Simulation summary

Q: What does DFT (PBEsol) give for Al-site Bi (next to 3 C) in rhombohedral Al6C3N2 (space group R-3m) (site fraction 1/18)?
A: The substitution energy E_sub is 6.10 eV.

Q: What does r²SCAN+D3(BJ)-ATM give for Cd-site Ag (site 4 of 4) in orthorhombic Cd4ZnS4Se (space group Imm2) (site fraction 1/12)?
A: The substitution energy E_sub is 2.31 eV.

Task: estimate the DFT (PBEsol) result for Cl substituting for S in Sc2S (space group P63mc) (1 in 8).
Answer: substitution energy E_sub 1.32 eV

Task: estimate the LAK result for Ge-site Sn in pyrite-type GeN2 (site fraction 1/8) (remark: doubtful: it includes the strain energy of another functional's geometry).
Answer: substitution energy E_sub 0.80 eV

Q: What does PET-OMAD-S (machine-learned potential) give for Cd-site Bi in CdSnP2 chalcopyrite (site fraction 1/8)?
A: The substitution energy E_sub is 1.43 eV.

Q: What does r²SCAN+rVV10+SOC give for Ta-site Sc (site 1 of 3) in trigonal Ta3Nb5C4 (space group P3m1) (site fraction 1/12) (remark: doubtful: it includes the strain energy of another functional's geometry)?
A: The substitution energy E_sub is 0.54 eV.

Task: estimate the BEEF-vdW result for C-site B (site 2 of 3) in orthorhombic Nb8C3N5 (space group Amm2) (site fraction 1/6) (remark: doubtful: it includes the strain energy of another functional's geometry).
Answer: substitution energy E_sub 1.25 eV

Q: What does vdW-DF3-opt2 give for Bi-site Te (8-fold site) in orthorhombic Ba2ZnBi2 (space group Cmc2_1) (site fraction 1/12) (remark: doubtful: it includes the strain energy of another functional's geometry)?
A: The substitution energy E_sub is -1.18 eV.

Q: What does r²SCAN+rVV10 give for Cd substituting for In in Sc2InN3 (space group Pmmm) (1 in 4)?
A: The substitution energy E_sub is 1.80 eV.

Task: estimate the r²SCAN+SOC result for Nb-site W in monoclinic NbVSb4 (space group Cm) (site fraction 1/6) (remark: doubtful: it includes the strain energy of another functional's geometry).
Answer: substitution energy E_sub 1.66 eV

Q: What does revTPSS give for Mg-site Ru in cubic MgO2 (site fraction 1/8) (remark: doubtful: it includes the strain energy of another functional's geometry)?
A: The substitution energy E_sub is 4.49 eV.

Q: What does TM give for Y substituting for La (7-fold site) in La3AuS6 (space group P-1) (1 in 9) (remark: doubtful: it includes the strain energy of another functional's geometry)?
A: The substitution energy E_sub is 0.25 eV.